First-principles data

LDA+U gives SrEuIr4Ge4 in Cmmm an electronic density of states near the Fermi level (within about 0.2 eV) of 0.296 states/eV per atom, a spin polarization P close to the Fermi level of 7.70 % and a highest spin magnetic moment among all atomic sites of 6.715 μ_B. optB88-vdW predicts that Ga3Al2N4P in R3m (biaxially strained by +1% in the (10-10) plane, cell otherwise fixed) has an electronic density of states near the Fermi level (within about 0.2 eV) of 0.064 states/eV per atom. HSE predicts that LaPd2Al3 in P6/mmm has an electronic density of states near the Fermi level (within about 0.2 eV) of 0.386 states/eV per atom. TM gives Ni2CuIn4 in I4/mmm (remark: doubtful) an electronic density of states near the Fermi level (within about 0.2 eV) of 0.379 states/eV per atom. TPSS gives Zr3TiN2 in Amm2 an electronic density of states near the Fermi level (within about 0.2 eV) of 0.511 states/eV per atom. optB88-vdW predicts that Nb2VZn in P4/mmm has an electronic density of states near the Fermi level (within about 0.2 eV) of 0.874 states/eV per atom and a mean magnitude of the group velocity on the Fermi surface of 3.327 10⁵ m/s. OFR2 gives Cu3Sn in P63/mmc (+2% biaxial strain in the (0001) plane) an electronic density of states near the Fermi level (within about 0.2 eV) of 0.284 states/eV per atom and an average in-plane stress (σ_xx + σ_yy)/2 (tensile > 0) of 2.899 GPa. HSE gives LaPtNi in Imma an electronic density of states near the Fermi level (within about 0.2 eV) of 0.342 states/eV per atom. rev-vdW-DF2 predicts that Si2CGe in Pmn21 (+2.4% uniaxial strain along [010], other dimensions held) has an electronic density of states near the Fermi level (within about 0.2 eV) of 0.172 states/eV per atom. r²SCAN predicts that Nb5Ir in Cmmm (fixed V5Ir cell) has an electronic density of states near the Fermi level (within about 0.2 eV) of 0.575 states/eV per atom. GGA-PBEsol predicts that HfPdCuIn in F-43m (+1.5% biaxial strain in the (110) plane) has an electronic density of states near the Fermi level (within about 0.2 eV) of 0.396 states/eV per atom, a mean magnitude of the group velocity on the Fermi surface of 5.068 10⁵ m/s, an elastic strain energy of 5.037 meV atom⁻¹ and an average in-plane stress (σ_xx + σ_yy)/2 (tensile > 0) of 3.257 GPa. LDA (VWN) predicts that HfAg2In in Fm-3m has an electronic density of states near the Fermi level (within about 0.2 eV) of 0.361 states/eV per atom and a mean magnitude of the group velocity on the Fermi surface of 6.995 10⁵ m/s. HSE predicts that In2Te in R-3m (pressurized to 6 GPa) has an electronic density of states near the Fermi level (within about 0.2 eV) of 0.328 states/eV per atom. r²SCAN predicts that Y2ZnPt3 in R-3m (fixed Y2ZnNi3 cell) has an electronic density of states near the Fermi level (within about 0.2 eV) of 0.461 states/eV per atom. r2SCAN+rVV10 predicts that PbSi3 in C2/m has an electronic density of states near the Fermi level (within about 0.2 eV) of 0.070 states/eV per atom. vdW-DF3-opt2 predicts that HfTi2N2 in Immm (pressurized to 10 GPa) has an electronic density of states near the Fermi level (within about 0.2 eV) of 0.396 states/eV per atom.